Simulation summary

Calculations on an O atom (bonded to 2 In and 1 Ga; to 2 In, 1 Ga and 1 Zn without the defect; 3.06 Å from the defect) at an O vacancy (charge +2; the missing O was bonded to 1 In, 1 Ga and 1 Zn; nearest metals In at 2.6 Å, Zn at 2.7 Å, Zn at 2.8 Å, Ga at 2.9 Å and In at 3.1 Å) in InGaZnO4 quenched into the amorphous state at 270 K ps⁻¹ with r2SCAN (remark: not checked against measurements; a learned potential made the glass; includes a lasting rearrangement of the glass; without the cell's charged background, about 0.2 eV higher per unit of positive charge; with the core hole its sign may differ) yield an initial-state O 1s binding-energy shift (relative to its element's mean in the defect-free film) of 0.04 eV and an initial-state O 1s binding-energy shift (relative to the same atom without the defect) of -0.40 eV. Calculations on the reaction WCl5* → WCl4* + Cl* on W(110) with RPBE//rev-vdW-DF2 (remark: this method puts whole depositions too far uphill) yield a reaction energy (each species adsorbed separately) of -0.74 eV. With HSE06, we obtain for an O vacancy near the monoclinic-HfO2(001)/amorphous-SiO2 interface (interface 1 + 3.4 Å into m-HfO2, 3 hafnium neighbours) (remark: one site in one model; this method missed its lab check) an isotropic Hf-177 hyperfine coupling of the atom with the most spin (charge state -1) of -2.5 MHz. With PBE0-D3(BJ)//ωB97X-D3(BJ), we obtain for the appearance of S⁺ from gaseous ReS2 under electron impact (co-products: ReS + 2 e⁻) (remark: not checked against measurements; a ground state's spin is unsure) a thermochemical threshold energy at 0 K of 15.42 eV. Calculations on one HF molecule in low-k organosilicate glass (SiCOH) with a 1:3 CH3:Si ratio (Si30C10O55H30 supercell) (min.-energy site, 1 cell, d(center–nearest atom) = 2.45 Å in pristine glass, min. contact d(H···O) = 1.64 Å) with rev-vdW-DF2 on r2SCAN+rVV10 geometries (remark: not checked against measurements; the glass is a bond-switching model) yield a solution energy (from the free gas, negative if bound) of -0.43 eV. Calculations on antipolar orthorhombic (Pbca) HfO2 with Nb on 6.25% of the cation sites and N on 3.12% of the anion sites (stress-free, one quasi-random Hf30Nb2O62N2 cell) with r2SCAN+rVV10 yield an effective coordination number of O of 3.5 and a mean bond length of O of 2.131 Å. With DD-r2SCAN, we obtain for the point defect Ru_{Al} in alpha-Al2O3 (R-3c, no. 167) (μ_tot(q = -4) = 1 μB, μ_tot(q = -5) = 0 μB) (remark: one charge is never the lowest (negative U); an unsure charge correction) a mass-weighted displacement ΔQ between the charge states (-4/-5) of 1.93 amu^½ Å and a largest displacement of an atom between the charge states (-4/-5) of 0.21 Å. With r2SCAN+rVV10, we obtain for tricarbonyl(1,3-cyclohexadiene)ruthenium adsorbed on Mo(110), with half a layer of O in threefold hollows (2×1) (coverage 0.89 per nm², reacted: split into RuC8H8O2 (on Mo and O) and CO (on Mo), 3 Ru-C bonds opened) (remark: not checked against measurements; other products may be lower) a reactive adsorption energy from the gas (negative if exothermic) of -2.03 eV. With r2SCAN, we obtain for Mo substituting for Cu at the unstable stacking fault for 1/6[11-2] slip on (111) in cubic Cu (Fm-3m, no. 225) a Bader charge of Mo (on the site nearest the fault plane) of 0.57 e, a distance from Mo to its nearest atom (on the site nearest the fault plane) of 2.524 Å, a Bader charge of Mo (far from the fault) of 0.56 e, a distance from Mo to its nearest atom (far from the fault) of 2.568 Å and a relaxation volume (far from the fault) of 5.6 Å³. With HISS + one-dimensional multiphonon theory with HSE06 coupling, we obtain for a Bi_{Si}-V_{Si} pair in diamond cubic Si (μ_tot(q = +1) = 2 μB, μ_tot(q = 0) = 1 μB) (remark: the spin is unsure; may be a broken-symmetry spin state; from an extrapolated curve; such values missed their lab check badly, and real capture can be far faster) a direct multiphonon capture cross-section at 300 K (hole capture at charge 0) of 1.4e-15 cm². With PBEsol on r2SCAN geometries, we obtain for the (0001) I2 intrinsic stacking fault in hexagonal Ru (P6_3/mmc, no. 194) (biaxially compressed by 2% in the plane) (remark: not checked against measurements) a fault energy of 583 mJ/m². Calculations on the reaction Ge (adatom) + In (top layer) → Ge (top layer) + In (adatom) (an adatom's exchange into the top layer) on clean (10-10) surface of InN (in-plane supercell area 1.61 nm²) with transition-state theory on r2SCAN+rVV10 (remark: not checked against measurements) yield a log10 of the rate constant of crossing the barrier in s⁻¹ (400 °C) of 7.0, a log10 of the rate constant of crossing the barrier in s⁻¹ (550 °C) of 7.9 and a log10 of the rate constant of crossing the barrier in s⁻¹ (700 °C) of 8.6. With BEEF-vdW on rev-vdW-DF2 geometries, we obtain for an ordered monolayer of the thiol C6HF5S (R-SH → RS* + H*, R = pentafluorophenyl, H* on a surface anion) on bare monoclinic HfO2(-111) substrate (coverage 3.44 molecules nm⁻², 3 per surface cell) (remark: not checked against measurements) a reaction energy per molecule (from the uncoated surface and the gas, negative if favourable) of -1.08 eV. With PBEsol, we obtain for Ce-doped polar orthorhombic HfO2 (Pca2₁) with Ce on 3.12% of cation sites (cell and ions relaxed to zero stress, single Hf31CeO64 SQS cell, single-domain state, 1 along the long axis, 3 along P measured from the fluorite phase) (remark: not checked against measurements) a piezoelectric constant d33 of -2.2 pm/V, a piezoelectric constant d31 of -2.5 pm/V, a piezoelectric constant d32 of -1.9 pm/V, a piezoelectric constant d15 of -2.3 pm/V, a piezoelectric constant d24 of 7.6 pm/V and a piezoelectric constant d33,f of a clamped film (along c) of -3.61 pm/V. With r2SCAN, we obtain for slip by 1/6[-1-12] on (111) in PbS (Fm-3m) (remark: not checked against measurements; the crystal is soft or unstable, so it depends on the cell's height) a unstable stacking fault energy (relaxed only along the normal) of 325 mJ/m², a fraction of the slip at the energy's maximum (relaxed only along the normal) of 0.78, a greatest restoring stress (relaxed only along the normal) of 2.96 GPa and a fault energy after the whole slip (relaxed only along the normal) of 314 mJ/m². With ωB97M-V//PBE0-D3(BJ), we obtain for the gas-phase reaction YCp2(CF3) → YCp2 + CF3 (remark: not checked against measurements) a bond dissociation enthalpy at 298 K of 381.9 kJ/mol, a Gibbs energy of reaction at 298 K and 1 bar of 331 kJ/mol, a Gibbs energy of reaction at 500 K and 1 bar of 294 kJ/mol and a Gibbs energy of reaction at 700 K and 1 bar of 259 kJ/mol.